BaZnOTe (space group #186) / PBEsol, with the gap widened to HSE06's / high-frequency dielectric constant with the band gap corrected to the HSE06 value: 5.5 / static relative permittivity εr with the bandgap opened to match HSE06: 12.4
RbErO2 (space group #166) / PBEsol, with the gap widened to HSE06's (remark: 4f levels left out) / high-frequency dielectric constant with the band gap corrected to the HSE06 value: 3.4 / static relative permittivity εr with the bandgap opened to match HSE06: 18.0
chalcopyrite LiGaTe2 (space group I-42d) / PBEsol, with the gap widened to HSE06's / high-frequency dielectric constant with the band gap corrected to the HSE06 value: 6.6 / static relative permittivity εr with the bandgap opened to match HSE06: 9.2
pyrite-type CdS2 (space group #205) / PBEsol, with the gap widened to HSE06's / high-frequency dielectric constant with the band gap corrected to the HSE06 value: 6.7 / static relative permittivity εr with the bandgap opened to match HSE06: 13.7
CuMg2AlSe4 (space group I-4), carriers: holes / PBEsol, with the gap widened to HSE06's / high-frequency dielectric constant with the band gap corrected to the HSE06 value: 5.1 / static relative permittivity εr with the bandgap opened to match HSE06: 7.4
zinc-blende GaP (space group F-43m), carriers: holes / PBEsol, with the gap widened to HSE06's / high-frequency dielectric constant with the band gap corrected to the HSE06 value: 9.5 / static relative permittivity εr with the bandgap opened to match HSE06: 11.5
AgAl3As2Te2 (space group P-4m2) / PBEsol, with the gap widened to HSE06's / high-frequency dielectric constant with the band gap corrected to the HSE06 value: 8.0 / static relative permittivity εr with the bandgap opened to match HSE06: 9.9
K2AgP (space group #63) / PBEsol, with the gap widened to HSE06's / high-frequency dielectric constant with the band gap corrected to the HSE06 value: 5.8 / static relative permittivity εr with the bandgap opened to match HSE06: 11.4
Rb2Ag2SnTe4 (space group #42) / PBEsol, with the gap widened to HSE06's / high-frequency dielectric constant with the band gap corrected to the HSE06 value: 8.0 / static relative permittivity εr with the bandgap opened to match HSE06: 12.0
AgAl3As2Se2 (space group #115) / PBEsol, with the gap widened to HSE06's / high-frequency dielectric constant with the band gap corrected to the HSE06 value: 6.9 / static relative permittivity εr with the bandgap opened to match HSE06: 9.2
ordered Sc0.5Al0.5N (space group #26) / PBEsol, with the gap widened to HSE06's / high-frequency dielectric constant with the band gap corrected to the HSE06 value: 5.1 / static relative permittivity εr with the bandgap opened to match HSE06: 11.8
CdSiP2 (space group I-42d) / PBEsol, with the gap widened to HSE06's / high-frequency dielectric constant with the band gap corrected to the HSE06 value: 9.5 / static relative permittivity εr with the bandgap opened to match HSE06: 12.0
RbMg4As2P (space group #123) / PBEsol, with the gap widened to HSE06's / high-frequency dielectric constant with the band gap corrected to the HSE06 value: 6.5 / static relative permittivity εr with the bandgap opened to match HSE06: 13.9
CdI2-type GeI2, carriers: electrons / PBEsol, with the gap widened to HSE06's / high-frequency dielectric constant with the band gap corrected to the HSE06 value: 7.5 / static relative permittivity εr with the bandgap opened to match HSE06: 28.3
calcite-type InBO3 / PBEsol, with the gap widened to HSE06's / high-frequency dielectric constant with the band gap corrected to the HSE06 value: 3.3 / static relative permittivity εr with the bandgap opened to match HSE06: 9.9
rock-salt MgS (space group Fm-3m), carriers: holes / PBEsol, with the gap widened to HSE06's / high-frequency dielectric constant with the band gap corrected to the HSE06 value: 4.9 / static relative permittivity εr with the bandgap opened to match HSE06: 14.3
TlErS2 (space group #166) / PBEsol, with the gap widened to HSE06's (remark: 4f levels left out) / high-frequency dielectric constant with the band gap corrected to the HSE06 value: 6.7 / static relative permittivity εr with the bandgap opened to match HSE06: 29.5
NaSrP (space group #189) / PBEsol, with the gap widened to HSE06's / high-frequency dielectric constant with the band gap corrected to the HSE06 value: 6.7 / static relative permittivity εr with the bandgap opened to match HSE06: 17.4
BaHo2PdO5 (space group #127) / PBEsol, with the gap widened to HSE06's (remark: 4f levels left out) / high-frequency dielectric constant with the band gap corrected to the HSE06 value: 4.7 / static relative permittivity εr with the bandgap opened to match HSE06: 32.8
Cs3Au3As2 (space group #166) / PBEsol, with the gap widened to HSE06's / high-frequency dielectric constant with the band gap corrected to the HSE06 value: 6.9 / static relative permittivity εr with the bandgap opened to match HSE06: 14.0
AgMg2InS4 (space group #8) / PBEsol, with the gap widened to HSE06's / high-frequency dielectric constant with the band gap corrected to the HSE06 value: 4.9 / static relative permittivity εr with the bandgap opened to match HSE06: 8.4
zinc-blende MgSe / PBEsol, with the gap widened to HSE06's / high-frequency dielectric constant with the band gap corrected to the HSE06 value: 4.2 / static relative permittivity εr with the bandgap opened to match HSE06: 6.8
BeSiSb2 (space group #122) / PBEsol, with the gap widened to HSE06's / high-frequency dielectric constant with the band gap corrected to the HSE06 value: 12.1 / static relative permittivity εr with the bandgap opened to match HSE06: 12.5
Ag2SiTe2Se (space group Cmc21) / PBEsol, with the gap widened to HSE06's / high-frequency dielectric constant with the band gap corrected to the HSE06 value: 9.3 / static relative permittivity εr with the bandgap opened to match HSE06: 11.9